Relaxed structures from a DFT study of an adlayer of CH3 on Al-terminated Ni2Al3(10-11)

They can include metastable forms and reference structures, such as a clean host or a free molecule. Learned potentials proposed many of the starting structures, and made any amorphous part.

A slab (Al60C12H36Ni30), relaxed in rev-vdW-DF2 with the first 50 atoms held:
138
Lattice="11.7163 0 0 -5.5533 10.3166 0 0 0 25" pbc="T T F"
Al 5.361 1.13 6
Al 1.908 3.193 6
Al -1.546 5.256 6
Al 6.716 7.32 6
Al 3.262 9.383 6
Al 2.685 0.572 6.107
Al 8.154 1.882 6.054
Al -0.769 2.635 6.107
Al 4.7 3.946 6.054
Al 7.493 4.698 6.107
Al 1.246 6.009 6.054
Al 4.039 6.762 6.107
Al -2.208 8.072 6.054
Al 0.585 8.825 6.107
Al 6.055 10.136 6.054
Ni 9.837 0.777 7.418
Ni 6.383 2.841 7.418
Ni 2.929 4.904 7.418
Ni -0.524 6.967 7.418
Ni -3.978 9.031 7.418
Ni 7.162 0.221 7.528
Ni 3.708 2.284 7.528
Ni 0.254 4.348 7.528
Ni -3.2 6.411 7.528
Ni 5.063 8.474 7.528
Al 2.598 0.427 8.839
Al -0.856 2.49 8.839
Al 7.407 4.553 8.839
Al 3.953 6.617 8.839
Al 0.499 8.68 8.839
Al 5.391 1.179 8.892
Al 8.184 1.932 8.946
Al 1.937 3.243 8.892
Al 4.73 3.995 8.946
Al -1.517 5.306 8.892
Al 1.276 6.059 8.946
Al 6.746 7.369 8.892
Al -2.178 8.122 8.946
Al 3.292 9.433 8.892
Al 6.085 10.185 8.946
Ni 7.074 0.074 10.257
Ni 3.62 2.138 10.257
Ni 0.166 4.201 10.257
Ni -3.287 6.264 10.257
Ni 4.975 8.328 10.257
Ni 0.945 1.582 10.366
Ni 9.207 3.645 10.366
Ni 5.753 5.708 10.366
Ni 2.299 7.771 10.366
Ni -1.155 9.835 10.366
Al 1.179 5.945 11.606
Al 6.812 7.485 11.603
Al 3.37 9.52 11.642
Al 2.635 0.469 11.745
Al 8.081 1.814 11.723
Al 1.981 3.334 11.665
Al 4.698 3.817 11.661
Al 3.991 6.689 11.707
Al -2.235 7.974 11.709
Al 6.002 10.072 11.687
Al 5.414 1.212 11.815
Al -0.827 2.556 11.765
Al 7.441 4.609 11.774
Al -1.49 5.34 11.805
Al 0.523 8.74 11.79
Ni 3.055 4.979 13.094
Ni 5.619 5.562 13.106
Ni 2.211 7.606 13.111
Ni 9.87 0.874 13.203
Ni 0.842 1.442 13.165
Ni 9.139 3.52 13.229
Ni -3.93 9.143 13.196
Ni -1.239 9.664 13.219
Ni 6.442 2.902 13.26
Ni -0.515 7.015 13.252
Al 6.802 7.28 14.164
Al 2.91 9.623 14.183
Al 1.956 3.237 14.29
Al 1.179 5.755 14.305
Al 2.656 0.582 14.591
Al 5.548 0.984 14.56
Al 4.653 3.795 14.62
Al 7.376 4.662 14.6
Al -1.614 5.314 14.587
Al 3.966 6.735 14.566
Al 5.933 9.953 14.57
Al -0.807 2.465 14.672
Al -2.304 8.076 14.734
Al 8.139 1.935 14.801
Al 0.534 8.517 14.784
C 1.388 4.415 16.002
H 2.378 4.146 16.402
H 1.291 5.458 16.375
C 7.135 5.536 16.413
C 2.544 1.083 16.537
H 0.61 3.884 16.547
C 3.778 6.998 16.544
C 5.774 9.32 16.47
C 5.677 0.712 16.559
C -0.653 2.026 16.625
C 4.576 3.803 16.637
C -1.426 5.346 16.595
H 6.066 5.709 16.556
H 7.656 6.489 16.57
H 6.023 8.26 16.608
H 2.157 2.089 16.726
C 0.795 8.143 16.746
C -2.53 8.325 16.719
H 10.381 1.196 16.824
C 8.15 2.363 16.764
H 3.413 8.008 16.761
H 6.69 0.442 16.864
H 0.351 1.683 16.871
H -0.696 6.103 16.898
H 3.03 6.306 16.95
H 1.148 7.122 16.937
H 4.763 9.466 16.876
H -0.532 10.22 16.886
H 1.859 0.38 17.022
H 3.917 3.028 17.043
H 8.842 3.178 16.996
H 5.575 3.609 17.042
H -1.126 4.396 17.03
H -3.589 8.486 16.957
H 3.498 1.008 17.056
H 5.402 1.615 17.107
H 7.151 2.67 17.087
H 4.254 4.761 17.057
H -2.375 5.606 17.062
H 4.693 6.857 17.131
H -2.002 9.217 17.069
H -5.262 9.891 17.113
H 7.471 4.862 17.215
H 1.547 8.805 17.195
H -2.176 7.489 17.327
H -0.132 8.269 17.315
H 8.433 1.5 17.385
H -0.919 2.796 17.356

A slab (Al60C12H36Ni30), relaxed in rev-vdW-DF2 with the first 50 atoms held:
138
Lattice="11.7163 0 0 -5.5533 10.3166 0 0 0 25" pbc="T T F"
Al 5.361 1.13 6
Al 1.908 3.193 6
Al -1.546 5.256 6
Al 6.716 7.32 6
Al 3.262 9.383 6
Al 2.685 0.572 6.107
Al 8.154 1.882 6.054
Al -0.769 2.635 6.107
Al 4.7 3.946 6.054
Al 7.493 4.698 6.107
Al 1.246 6.009 6.054
Al 4.039 6.762 6.107
Al -2.208 8.072 6.054
Al 0.585 8.825 6.107
Al 6.055 10.136 6.054
Ni 9.837 0.777 7.418
Ni 6.383 2.841 7.418
Ni 2.929 4.904 7.418
Ni -0.524 6.967 7.418
Ni -3.978 9.031 7.418
Ni 7.162 0.221 7.528
Ni 3.708 2.284 7.528
Ni 0.254 4.348 7.528
Ni -3.2 6.411 7.528
Ni 5.063 8.474 7.528
Al 2.598 0.427 8.839
Al -0.856 2.49 8.839
Al 7.407 4.553 8.839
Al 3.953 6.617 8.839
Al 0.499 8.68 8.839
Al 5.391 1.179 8.892
Al 8.184 1.932 8.946
Al 1.937 3.243 8.892
Al 4.73 3.995 8.946
Al -1.517 5.306 8.892
Al 1.276 6.059 8.946
Al 6.746 7.369 8.892
Al -2.178 8.122 8.946
Al 3.292 9.433 8.892
Al 6.085 10.185 8.946
Ni 7.074 0.074 10.257
Ni 3.62 2.138 10.257
Ni 0.166 4.201 10.257
Ni -3.287 6.264 10.257
Ni 4.975 8.328 10.257
Ni 0.945 1.582 10.366
Ni 9.207 3.645 10.366
Ni 5.753 5.708 10.366
Ni 2.299 7.771 10.366
Ni -1.155 9.835 10.366
Al 1.179 5.945 11.606
Al 6.812 7.487 11.602
Al 3.37 9.52 11.642
Al 2.635 0.47 11.745
Al 8.081 1.814 11.722
Al 1.981 3.334 11.665
Al 4.698 3.817 11.662
Al 3.991 6.689 11.707
Al -2.234 7.974 11.709
Al 6.002 10.073 11.687
Al 5.414 1.212 11.815
Al -0.827 2.556 11.765
Al 7.441 4.61 11.776
Al -1.49 5.339 11.805
Al 0.523 8.741 11.791
Ni 3.055 4.979 13.093
Ni 5.619 5.562 13.108
Ni 2.212 7.606 13.112
Ni 9.869 0.874 13.202
Ni 0.842 1.443 13.165
Ni 9.138 3.519 13.228
Ni -3.929 9.145 13.194
Ni -1.239 9.663 13.219
Ni 6.442 2.903 13.26
Ni -0.514 7.014 13.251
Al 6.812 7.276 14.163
Al 2.909 9.623 14.183
Al 1.958 3.237 14.291
Al 1.179 5.754 14.305
Al 2.657 0.582 14.59
Al 5.549 0.983 14.559
Al 4.653 3.794 14.62
Al 7.376 4.66 14.605
Al -1.616 5.314 14.587
Al 3.967 6.733 14.566
Al 5.934 9.952 14.564
Al -0.808 2.465 14.671
Al -2.305 8.076 14.735
Al 8.139 1.935 14.801
Al 0.533 8.516 14.785
C 1.391 4.415 16.003
H 2.382 4.165 16.407
H 1.264 5.454 16.375
C 7.133 5.533 16.418
C 2.542 1.081 16.536
H 0.62 3.867 16.542
C 3.774 6.995 16.544
C 5.77 9.315 16.462
C 5.676 0.71 16.559
C -0.656 2.026 16.624
C 4.576 3.801 16.637
C -1.422 5.342 16.594
H 6.064 5.712 16.555
H 7.657 6.485 16.571
H 6.018 8.254 16.6
H 2.157 2.087 16.726
C 0.792 8.14 16.747
C -2.535 8.322 16.72
H 10.379 1.194 16.82
C 8.15 2.362 16.764
H 3.409 8.004 16.76
H 6.688 0.439 16.864
H 0.348 1.683 16.872
H -0.704 6.111 16.898
H 3.024 6.302 16.945
H 1.144 7.119 16.938
H 4.76 9.463 16.868
H -0.534 10.218 16.883
H 1.854 0.378 17.017
H 3.914 3.028 17.042
H 8.842 3.176 16.997
H 5.574 3.601 17.04
H -1.104 4.397 17.028
H -3.594 8.49 16.953
H 3.495 1.002 17.056
H 5.4 1.613 17.107
H 7.151 2.669 17.087
H 4.26 4.759 17.059
H -2.375 5.585 17.064
H 4.686 6.852 17.135
H -2.002 9.208 17.079
H -5.264 9.884 17.103
H 7.462 4.86 17.223
H 1.544 8.803 17.196
H -2.191 7.48 17.325
H -0.135 8.267 17.315
H 8.431 1.498 17.384
H -0.923 2.793 17.357

A slab (Al60C12H36Ni30), relaxed in rev-vdW-DF2 with the first 50 atoms held:
138
Lattice="11.7163 0 0 -5.5533 10.3166 0 0 0 25" pbc="T T F"
Al 5.361 1.13 6
Al 1.908 3.193 6
Al -1.546 5.256 6
Al 6.716 7.32 6
Al 3.262 9.383 6
Al 2.685 0.572 6.107
Al 8.154 1.882 6.054
Al -0.769 2.635 6.107
Al 4.7 3.946 6.054
Al 7.493 4.698 6.107
Al 1.246 6.009 6.054
Al 4.039 6.762 6.107
Al -2.208 8.072 6.054
Al 0.585 8.825 6.107
Al 6.055 10.136 6.054
Ni 9.837 0.777 7.418
Ni 6.383 2.841 7.418
Ni 2.929 4.904 7.418
Ni -0.524 6.967 7.418
Ni -3.978 9.031 7.418
Ni 7.162 0.221 7.528
Ni 3.708 2.284 7.528
Ni 0.254 4.348 7.528
Ni -3.2 6.411 7.528
Ni 5.063 8.474 7.528
Al 2.598 0.427 8.839
Al -0.856 2.49 8.839
Al 7.407 4.553 8.839
Al 3.953 6.617 8.839
Al 0.499 8.68 8.839
Al 5.391 1.179 8.892
Al 8.184 1.932 8.946
Al 1.937 3.243 8.892
Al 4.73 3.995 8.946
Al -1.517 5.306 8.892
Al 1.276 6.059 8.946
Al 6.746 7.369 8.892
Al -2.178 8.122 8.946
Al 3.292 9.433 8.892
Al 6.085 10.185 8.946
Ni 7.074 0.074 10.257
Ni 3.62 2.138 10.257
Ni 0.166 4.201 10.257
Ni -3.287 6.264 10.257
Ni 4.975 8.328 10.257
Ni 0.945 1.582 10.366
Ni 9.207 3.645 10.366
Ni 5.753 5.708 10.366
Ni 2.299 7.771 10.366
Ni -1.155 9.835 10.366
Al 1.179 5.946 11.607
Al 6.812 7.487 11.602
Al 3.37 9.52 11.642
Al 2.635 0.469 11.745
Al 8.081 1.815 11.722
Al 1.981 3.335 11.663
Al 4.698 3.817 11.662
Al 3.992 6.689 11.708
Al -2.234 7.973 11.71
Al 6.002 10.072 11.687
Al 5.414 1.212 11.814
Al -0.827 2.556 11.765
Al 7.442 4.611 11.777
Al -1.49 5.339 11.806
Al 0.523 8.74 11.791
Ni 3.054 4.979 13.095
Ni 5.618 5.561 13.108
Ni 2.213 7.604 13.112
Ni 9.871 0.873 13.202
Ni 0.842 1.442 13.165
Ni 9.138 3.518 13.23
Ni -3.929 9.144 13.196
Ni -1.238 9.663 13.219
Ni 6.441 2.901 13.261
Ni -0.514 7.015 13.253
Al 6.818 7.271 14.162
Al 2.915 9.619 14.184
Al 1.955 3.236 14.288
Al 1.177 5.754 14.305
Al 2.657 0.583 14.591
Al 5.546 0.984 14.56
Al 4.649 3.79 14.62
Al 7.374 4.657 14.604
Al -1.621 5.318 14.587
Al 3.967 6.732 14.567
Al 5.935 9.952 14.567
Al -0.807 2.463 14.672
Al -2.301 8.079 14.736
Al 8.139 1.93 14.801
Al 0.536 8.517 14.785
C 1.379 4.416 15.996
H 2.353 4.088 16.395
H 1.364 5.464 16.368
C 7.131 5.522 16.421
C 2.541 1.076 16.538
H 0.573 3.935 16.546
C 3.784 6.994 16.547
C 5.778 9.312 16.464
C 5.675 0.707 16.56
C -0.65 2.017 16.624
C 4.565 3.794 16.637
C -1.438 5.339 16.595
H 6.061 5.682 16.57
H 7.639 6.483 16.573
H 6.026 8.251 16.597
H 2.146 2.078 16.732
C 0.8 8.142 16.747
C -2.52 8.322 16.723
H 10.381 1.19 16.825
C 8.151 2.353 16.765
H 3.42 8.003 16.765
H 6.686 0.432 16.864
H 0.354 1.669 16.86
H -0.679 6.064 16.907
H 1.142 7.117 16.94
H 4.769 9.459 16.873
H -0.537 10.217 16.883
H 1.863 0.366 17.023
H 3.909 3.015 17.04
H 8.844 3.166 17.001
H 5.564 3.602 17.045
H -1.181 4.374 17.025
H 3.039 6.301 16.956
H -3.582 8.458 16.97
H 3.496 1.007 17.056
H 5.403 1.61 17.11
H 7.152 2.66 17.089
H 4.237 4.749 17.057
H -2.378 5.632 17.059
H 4.701 6.851 17.128
H -2.01 9.225 17.072
H -5.255 9.879 17.107
H 7.481 4.852 17.22
H 1.562 8.796 17.191
H -2.142 7.493 17.326
H -0.122 8.281 17.319
H 8.432 1.486 17.382
H -0.904 2.786 17.359

A slab (Al60C12H36Ni30), relaxed in rev-vdW-DF2 with the first 50 atoms held:
138
Lattice="11.7163 0 0 -5.5533 10.3166 0 0 0 25" pbc="T T F"
Al 5.361 1.13 6
Al 1.908 3.193 6
Al -1.546 5.256 6
Al 6.716 7.32 6
Al 3.262 9.383 6
Al 2.685 0.572 6.107
Al 8.154 1.882 6.054
Al -0.769 2.635 6.107
Al 4.7 3.946 6.054
Al 7.493 4.698 6.107
Al 1.246 6.009 6.054
Al 4.039 6.762 6.107
Al -2.208 8.072 6.054
Al 0.585 8.825 6.107
Al 6.055 10.136 6.054
Ni 9.837 0.777 7.418
Ni 6.383 2.841 7.418
Ni 2.929 4.904 7.418
Ni -0.524 6.967 7.418
Ni -3.978 9.031 7.418
Ni 7.162 0.221 7.528
Ni 3.708 2.284 7.528
Ni 0.254 4.348 7.528
Ni -3.2 6.411 7.528
Ni 5.063 8.474 7.528
Al 2.598 0.427 8.839
Al -0.856 2.49 8.839
Al 7.407 4.553 8.839
Al 3.953 6.617 8.839
Al 0.499 8.68 8.839
Al 5.391 1.179 8.892
Al 8.184 1.932 8.946
Al 1.937 3.243 8.892
Al 4.73 3.995 8.946
Al -1.517 5.306 8.892
Al 1.276 6.059 8.946
Al 6.746 7.369 8.892
Al -2.178 8.122 8.946
Al 3.292 9.433 8.892
Al 6.085 10.185 8.946
Ni 7.074 0.074 10.257
Ni 3.62 2.138 10.257
Ni 0.166 4.201 10.257
Ni -3.287 6.264 10.257
Ni 4.975 8.328 10.257
Ni 0.945 1.582 10.366
Ni 9.207 3.645 10.366
Ni 5.753 5.708 10.366
Ni 2.299 7.771 10.366
Ni -1.155 9.835 10.366
Al 4.676 3.84 11.638
Al 1.189 5.947 11.629
Al 6.821 7.474 11.617
Al 2.622 0.455 11.729
Al 5.421 1.272 11.655
Al 8.131 1.783 11.717
Al 1.976 3.326 11.681
Al 7.441 4.6 11.72
Al 3.977 6.694 11.715
Al -2.235 7.963 11.694
Al 5.975 10.072 11.713
Al -0.823 2.54 11.788
Al -1.49 5.336 11.799
Al 0.528 8.728 11.785
Al 3.323 9.483 11.811
Ni 3.067 4.968 13.104
Ni 5.621 5.556 13.062
Ni 0.87 1.44 13.194
Ni 6.466 2.922 13.18
Ni 9.137 3.523 13.22
Ni -0.515 7.003 13.249
Ni 2.218 7.633 13.188
Ni -3.916 9.129 13.207
Ni -1.241 9.659 13.159
Ni 9.863 0.858 13.276
Al 5.775 0.876 14.181
Al 6.692 7.32 14.197
Al 1.942 3.272 14.323
Al 1.205 5.787 14.342
Al 7.41 4.728 14.479
Al 2.74 0.603 14.555
Al 4.694 3.741 14.57
Al -1.544 5.264 14.578
Al 3.986 6.697 14.594
Al 3.082 9.543 14.587
Al 6.002 9.972 14.641
Al -0.802 2.441 14.709
Al -2.285 8.077 14.69
Al 8.114 1.985 14.819
Al 0.508 8.547 14.773
C 1.514 4.528 16.069
C 7.225 5.844 16.191
H 7.767 6.794 16.317
H 2.54 4.343 16.415
H 1.345 5.569 16.43
H 6.169 6.012 16.422
C 2.899 1.138 16.489
C 4.901 3.462 16.558
H 0.803 3.939 16.646
C -1.608 5.13 16.589
C 3.986 6.61 16.603
C 6.078 9.397 16.571
C 2.936 9.722 16.598
C -0.502 2.151 16.679
H 2.651 2.181 16.718
H 5.255 2.436 16.715
C 0.506 8.03 16.715
C -2.41 8.423 16.67
H 6.41 8.358 16.689
C 7.916 2.355 16.789
H 9.138 0.219 16.929
H 3.913 0.967 16.872
H 0.544 1.887 16.875
H -2.174 4.244 16.89
H -0.19 7.203 16.887
H -1.737 9.253 16.902
H 1.921 9.994 16.898
H 10.619 1.289 16.997
H 7.57 3.374 16.985
H 5.68 4.114 16.968
H 7.635 5.228 17.006
H 4.281 5.622 16.966
H -2.125 5.997 16.995
H 2.981 6.795 16.998
H 1.508 7.711 17.015
H -3.416 8.738 16.954
H 2.223 0.513 17.082
H -0.635 5.093 17.086
H 4.651 7.345 17.069
H 3.216 8.822 17.149
H 5.13 9.482 17.103
H -4.918 10.025 17.109
H 7.153 1.688 17.213
H 4.019 3.588 17.199
H -0.774 2.979 17.339
H -2.119 7.615 17.346
H 8.832 2.205 17.369
H 0.226 8.842 17.401

A slab (Al60C13H39Ni30), relaxed in rev-vdW-DF2 with the first 50 atoms held:
142
Lattice="11.7163 0 0 -5.5533 10.3166 0 0 0 25" pbc="T T F"
Al 5.361 1.13 6
Al 1.908 3.193 6
Al -1.546 5.256 6
Al 6.716 7.32 6
Al 3.262 9.383 6
Al 2.685 0.572 6.107
Al 8.154 1.882 6.054
Al -0.769 2.635 6.107
Al 4.7 3.946 6.054
Al 7.493 4.698 6.107
Al 1.246 6.009 6.054
Al 4.039 6.762 6.107
Al -2.208 8.072 6.054
Al 0.585 8.825 6.107
Al 6.055 10.136 6.054
Ni 9.837 0.777 7.418
Ni 6.383 2.841 7.418
Ni 2.929 4.904 7.418
Ni -0.524 6.967 7.418
Ni -3.978 9.031 7.418
Ni 7.162 0.221 7.528
Ni 3.708 2.284 7.528
Ni 0.254 4.348 7.528
Ni -3.2 6.411 7.528
Ni 5.063 8.474 7.528
Al 2.598 0.427 8.839
Al -0.856 2.49 8.839
Al 7.407 4.553 8.839
Al 3.953 6.617 8.839
Al 0.499 8.68 8.839
Al 5.391 1.179 8.892
Al 8.184 1.932 8.946
Al 1.937 3.243 8.892
Al 4.73 3.995 8.946
Al -1.517 5.306 8.892
Al 1.276 6.059 8.946
Al 6.746 7.369 8.892
Al -2.178 8.122 8.946
Al 3.292 9.433 8.892
Al 6.085 10.185 8.946
Ni 7.074 0.074 10.257
Ni 3.62 2.138 10.257
Ni 0.166 4.201 10.257
Ni -3.287 6.264 10.257
Ni 4.975 8.328 10.257
Ni 0.945 1.582 10.366
Ni 9.207 3.645 10.366
Ni 5.753 5.708 10.366
Ni 2.299 7.771 10.366
Ni -1.155 9.835 10.366
Al 8.042 1.804 11.642
Al 6.034 10.055 11.617
Al -0.798 2.548 11.698
Al 4.642 3.861 11.721
Al 7.413 4.568 11.691
Al -1.48 5.405 11.65
Al 1.214 5.909 11.7
Al -2.283 7.997 11.698
Al 0.507 8.71 11.733
Al 3.351 9.506 11.669
Al 2.632 0.475 11.787
Al 5.401 1.226 11.775
Al 1.984 3.3 11.779
Al 3.98 6.661 11.764
Al 6.773 7.412 11.779
Ni 9.143 3.443 13.041
Ni 9.837 0.935 13.084
Ni 0.866 1.451 13.163
Ni 6.402 2.924 13.223
Ni 5.702 5.622 13.191
Ni -0.487 7.06 13.206
Ni 2.214 7.615 13.16
Ni -3.958 9.046 13.24
Ni -1.271 9.69 13.189
Ni 3.005 4.965 13.252
Al -1.558 5.23 14.241
Al 3.266 9.463 14.289
Al 5.852 9.988 14.314
Al 7.591 4.663 14.391
Al 5.212 1.191 14.478
Al 2.057 3.173 14.516
Al 8.04 1.802 14.6
Al -0.79 2.572 14.583
Al 1.117 5.886 14.63
Al 6.727 7.337 14.594
Al 0.616 8.81 14.569
Al 3.879 6.651 14.682
Al -2.152 8.018 14.72
Al 2.423 0.366 14.754
Al 4.882 4.016 14.795
C 4.558 9.621 16.015
C 8.744 5.005 16.081
H -1.891 5.181 16.268
H 9.427 0.089 16.371
C 4.753 1.063 16.441
H 5.533 10.002 16.388
C 2.409 3.276 16.503
H 8.592 4.001 16.499
C 1.196 8.96 16.502
C 1.71 0.217 16.629
C 7.959 1.784 16.619
C -0.705 2.59 16.602
C 0.5 5.784 16.552
C 6.705 7.318 16.616
H 4.405 8.702 16.579
H 2.25 9.215 16.642
H 4.41 0.055 16.678
H 3.427 3.587 16.736
C 5.49 4.139 16.721
H 8.26 5.742 16.72
H -0.261 6.551 16.691
C 3.603 6.652 16.671
C -1.902 8.06 16.728
H 0.904 0.943 16.764
H 4.007 1.763 16.807
H 6.551 4.407 16.799
H 0.03 4.823 16.787
H -4.257 9.533 16.788
H 1.774 4.082 16.871
H 3.201 5.673 16.946
H 7.599 0.827 17.007
H 5.678 1.251 16.992
H 10.75 1.612 17.023
H 7.237 2.535 16.955
H 0.297 2.825 16.959
H 6.368 6.352 16.995
H 2.862 7.393 16.971
H -4.011 7.502 17.008
H 1.062 7.978 16.965
H -0.884 8.366 16.978
H 8.899 1.994 17.131
H 2.198 2.387 17.096
H -1.381 3.316 17.064
H 6.066 8.077 17.072
H 0.624 9.684 17.083
H 5.387 3.179 17.234
H -2.053 7.089 17.213
H -2.56 8.767 17.233
H 4.948 4.874 17.32
H 1.273 5.95 17.313
H 4.499 6.813 17.272
H 2.434 0.395 17.434

A slab (Al60C13H39Ni30), relaxed in rev-vdW-DF2 with the first 50 atoms held:
142
Lattice="11.7163 0 0 -5.5533 10.3166 0 0 0 25" pbc="T T F"
Al 5.361 1.13 6
Al 1.908 3.193 6
Al -1.546 5.256 6
Al 6.716 7.32 6
Al 3.262 9.383 6
Al 2.685 0.572 6.107
Al 8.154 1.882 6.054
Al -0.769 2.635 6.107
Al 4.7 3.946 6.054
Al 7.493 4.698 6.107
Al 1.246 6.009 6.054
Al 4.039 6.762 6.107
Al -2.208 8.072 6.054
Al 0.585 8.825 6.107
Al 6.055 10.136 6.054
Ni 9.837 0.777 7.418
Ni 6.383 2.841 7.418
Ni 2.929 4.904 7.418
Ni -0.524 6.967 7.418
Ni -3.978 9.031 7.418
Ni 7.162 0.221 7.528
Ni 3.708 2.284 7.528
Ni 0.254 4.348 7.528
Ni -3.2 6.411 7.528
Ni 5.063 8.474 7.528
Al 2.598 0.427 8.839
Al -0.856 2.49 8.839
Al 7.407 4.553 8.839
Al 3.953 6.617 8.839
Al 0.499 8.68 8.839
Al 5.391 1.179 8.892
Al 8.184 1.932 8.946
Al 1.937 3.243 8.892
Al 4.73 3.995 8.946
Al -1.517 5.306 8.892
Al 1.276 6.059 8.946
Al 6.746 7.369 8.892
Al -2.178 8.122 8.946
Al 3.292 9.433 8.892
Al 6.085 10.185 8.946
Ni 7.074 0.074 10.257
Ni 3.62 2.138 10.257
Ni 0.166 4.201 10.257
Ni -3.287 6.264 10.257
Ni 4.975 8.328 10.257
Ni 0.945 1.582 10.366
Ni 9.207 3.645 10.366
Ni 5.753 5.708 10.366
Ni 2.299 7.771 10.366
Ni -1.155 9.835 10.366
Al 8.042 1.804 11.642
Al 6.035 10.055 11.616
Al -0.799 2.547 11.699
Al 4.641 3.86 11.721
Al 7.413 4.567 11.691
Al -1.48 5.406 11.65
Al 1.213 5.909 11.7
Al -2.282 7.997 11.699
Al 0.507 8.709 11.733
Al 3.351 9.507 11.669
Al 2.632 0.476 11.787
Al 5.402 1.225 11.775
Al 1.983 3.3 11.779
Al 3.979 6.661 11.763
Al 6.773 7.412 11.78
Ni 9.143 3.443 13.042
Ni 9.836 0.934 13.085
Ni 0.865 1.451 13.163
Ni 6.403 2.924 13.222
Ni 5.702 5.622 13.191
Ni -0.486 7.06 13.206
Ni 2.215 7.615 13.161
Ni -3.959 9.046 13.24
Ni -1.271 9.689 13.189
Ni 3.005 4.965 13.251
Al -1.554 5.227 14.24
Al 3.265 9.463 14.289
Al 5.853 9.988 14.314
Al 7.591 4.664 14.393
Al 5.21 1.192 14.477
Al 2.055 3.174 14.516
Al 8.039 1.803 14.601
Al -0.789 2.572 14.586
Al 1.118 5.885 14.632
Al 6.728 7.336 14.595
Al 0.614 8.81 14.568
Al 3.881 6.651 14.681
Al -2.153 8.018 14.72
Al 2.424 0.367 14.753
Al 4.882 4.015 14.796
C 4.554 9.619 16.015
C 8.742 5.002 16.083
H -1.894 5.181 16.268
H 9.43 0.09 16.374
C 4.752 1.063 16.439
H 5.534 9.991 16.385
C 2.409 3.276 16.503
H 8.594 3.997 16.5
C 1.195 8.96 16.5
C 1.71 0.215 16.627
C 7.957 1.782 16.62
C -0.705 2.586 16.605
C 0.502 5.783 16.553
C 6.704 7.318 16.618
H 4.397 8.698 16.576
H 2.249 9.217 16.643
H 4.409 0.054 16.676
H 3.425 3.595 16.736
C 5.491 4.138 16.721
H 8.256 5.737 16.724
H -0.26 6.551 16.692
C 3.602 6.65 16.67
C -1.903 8.057 16.727
H 0.904 0.94 16.766
H 4.008 1.762 16.807
H 6.551 4.406 16.798
H 0.029 4.823 16.785
H -4.253 9.53 16.783
H 1.769 4.077 16.871
H 3.2 5.67 16.94
H 7.597 0.824 17.006
H 5.678 1.25 16.99
H 10.75 1.608 17.024
H 7.238 2.533 16.959
H 0.297 2.82 16.96
H 6.366 6.352 16.996
H 2.861 7.39 16.974
H -4.011 7.5 17.009
H 1.061 7.978 16.962
H -0.886 8.363 16.98
H 8.898 1.989 17.131
H 2.203 2.384 17.094
H -1.38 3.312 17.068
H 6.067 8.078 17.074
H 0.621 9.681 17.081
H 5.387 3.178 17.235
H -2.055 7.086 17.211
H -2.562 8.764 17.233
H 4.949 4.873 17.319
H 1.273 5.948 17.316
H 4.499 6.809 17.272
H 2.436 0.392 17.432
